With r2SCAN+rVV10, we obtain for polar orthorhombic (Pca21) HfO<sub>2</sub> with Sc on 6.25% of the cation sites and F on 3.12% of the anion sites (fully relaxed Hf<sub>30</sub>Sc<sub>2</sub>O<sub>62</sub>F<sub>2</sub> supercell, one special quasi-random structure) a mass density of 10.143 g/cc and an ω<sub>eff</sub> of the polar phonons of 313 cm-1.
Calculations on randomly distributed C interstitials in hexagonal Co (cobalt) [#194] (6.2 for every 100 sites of the host lattice, starting from ferromagnetic order) with DFT-PBEsol yield a ρ of 9.24 g/cc and a volume dilatation referred to a perfect lattice of as many sites (uncertain by no less than 0.5 percentage points) of 3.8 %.
Calculations on monoclinic (P21/c) ZrO2 with Ga on 12.5% of the cation sites and compensating vacancies on 3.12% of the O sites (clamped to the polar phase's (001) plane at +2% biaxial strain, in its own lowest orientation, one quasi-random Zr28Ga4O62 cell) with r2SCAN+rVV10 yield a mass density of 5.719 g/cc and an ω<sub>eff</sub> of the polar phonons of 330 cm-1.
Calculations on tetragonal (P42/nmc) HfO2 with N on 3.12% of the anion sites and compensating vacancies on 1.56% of the O sites (clamped to the polar phase's (111) plane at +2% biaxial strain, in its own lowest orientation, Hf32O61N2 cell) with r2SCAN+rVV10 (remark: the tetragonal cell is distorted, and is tetragonal only on average) yield a mass density of 10.422 g/cc and an ω<sub>eff</sub> of the polar phonons of 267 cm-1.
With r2SCAN+rVV10, we obtain for wurtzite GaN with Ca on 12.5% of the cation sites and Hf on 12.5% of the cation sites (stress-free, one quasi-random Ga36Ca6Hf6N48 cell) a mass density of 6.246 g/cc, an effective IR-active phonon frequency for E ⊥ c of 506 cm-1 and an effective polar optical phonon frequency parallel to the c axis of 459 cm-1.
Calculations on solid C8H18Cl4Si2 (SMILES CC(C)(C)[Si](Cl)(Cl)[Si](Cl)(Cl)C(C)(C)C) (P-1 molecular crystal with 1 formula unit in the primitive unit cell) with rev-vdW-DF2 yield a ρ of 1.406 g/cc and a lowest optical phonon frequency at Γ of 39 cm-1.
With DFT-PBEsol, we obtain for randomly placed Al atoms on Nb sites in Al3Nb [I4/mmm] (D022 structure, 12.0 per 100 lattice sites, or 48% of the Nb sites) (remark: a cell changed shape, which a film might not allow) a ρ of 3.68 g/cc and a volume dilatation referred to a perfect lattice of as many sites (uncertain by no less than 0.5 percentage points) of 2.3 %.
With DFT-PBEsol, we obtain for Ru<sub>2</sub>Al<sub>3</sub> (amorphous) (prepared by the melt-quenching technique) (remark: a learned potential made the glass) a mass density of 6.59 g/cc and a volume change from the I4/mmm crystal with as many atoms (uncertain by 0.5 points or more) of 5.8 %.
With rev-vdW-DF2, we obtain for solid Zr(C15H27NSi)(C5H5)(Me) (C15H27NSi has SMILES Cc1c(C)c(C)[c-]([Si](C)(C)[N-]C(C)(C)C)c1C) (molecular crystal, space group Pna21, 4 formula units per primitive cell, an ordered model of a disordered crystal) a ρ of 1.342 g/cc, a length of the shortest crystallographic axis of 9.937 Å, a second-smallest lattice parameter, median(a, b, c) of 13.398 Å and a largest of the lattice parameters a, b and c of 15.651 Å.
Calculations on HfO<sub>2</sub>:Ba (Pca2₁, 3.12% cation-site substitution, 1.56% of O sites vacant for charge balance) ((001) film, ε<sub>xx</sub> = ε<sub>yy</sub> = -1%, single SQS cell (Hf<sub>31</sub>BaO<sub>63</sub>)) with r2SCAN+rVV10 yield a mass density of 10.513 g/cc and an ω<sub>eff</sub> of the polar phonons of 315 cm-1.
Calculations on Al<sub>3</sub>Y (amorphous) (prepared by the melt-quenching technique) with DFT-PBEsol (remark: a learned potential made the glass) yield a mass density of 3.51 g/cc and a volume change from the P63/mmc crystal with as many atoms (uncertain by 0.5 points or more) of 4.8 %.
Calculations on (In, Nb) co-doped monoclinic ZrO<sub>2</sub> (P21/c) with 12.5% In and 12.5% Nb on the cation sites (fully relaxed Zr<sub>24</sub>In<sub>4</sub>Nb<sub>4</sub>O<sub>64</sub> supercell, one special quasi-random structure) with r2SCAN+rVV10 yield a mass density of 6.036 g/cc and an ω<sub>eff</sub> of the polar phonons of 337 cm-1.
With DFT-PBEsol, we obtain for randomly distributed H interstitials in orthorhombic NiSi (nickel monosilicide) [#62] (12.0 defects per 100 lattice sites) a ρ of 5.92 g/cc and a volume dilatation referred to a perfect lattice of as many sites (uncertain by no less than 0.5 percentage points) of 3.2 %.
Calculations on solid Ti(C7H9N)Br4 (C7H9N has SMILES Cc1cccc(C)n1) (molecular crystal, space group C2, 2 formula units per primitive cell) with rev-vdW-DF2 yield a ρ of 2.480 g/cc, a lattice constant along the unique axis of 9.838 Å and a lowest optical phonon frequency at Γ of 21 cm-1.
Calculations on Sr-Sn co-doped wurtzite GaN with 12.5% Sr and 12.5% Sn on the cation sites (fully relaxed Ga<sub>36</sub>Sr<sub>6</sub>Sn<sub>6</sub>N<sub>48</sub> supercell, one special quasi-random structure) with r2SCAN+rVV10 yield a mass density of 5.996 g/cc.
With r2SCAN+rVV10, we obtain for polar orthorhombic (space group No. 29, Pca2_1) ZrO<sub>2</sub> containing Ta on 12.5% of cation sites and compensating cation-site vacancies on 3.12% of cation sites (fully relaxed Zr<sub>27</sub>Ta<sub>4</sub>O<sub>64</sub> supercell, one special quasi-random structure) a mass density of 6.528 g/cc and an ω<sub>eff</sub> of the polar phonons of 299 cm-1.